DFT results

ZnInGaO4 [R3m], substitutional gadolinium impurity at the gallium site (Gd_Ga), ordered approximant, zero net defect charge | r2SCAN | Gd self-force constant along the softest principal axis: 18.7 eV/Å² | on-site force constant of Gd along the intermediate principal axis: 22.5 eV/Å² | largest eigenvalue of the on-site force-constant matrix of Gd: 22.5 eV/Å²